[transition-state theory on ωB97M-V//r2SCAN+rVV10] amorphous Al2O3 surface bearing 7.2 OH groups per nm², reaction O-H* + GaMe3 → O-GaMe2* + CH4 (GaMe3 = trimethylgallium) at a full inhibitor layer of aniline (bound by aniline + OH* → C6H6N* + H2O; 4.5 per nm²), less one molecule per cell,, 1.11 nm² cell, gas at 10 Pa (remark: not checked against measurements; a higher saddle may lie on the way; one patch of a glass that a learned potential made; the slab has a lower form; with estimated vibrations): log10 of the site-normalised net rate (s⁻¹) at 150 °C, parallel reactions not considered = -7.2, log10 of the site-normalised net rate (s⁻¹) at 250 °C, parallel reactions not considered = -6.5, log10 of the site-normalised net rate (s⁻¹) at 350 °C, parallel reactions not considered = -6.0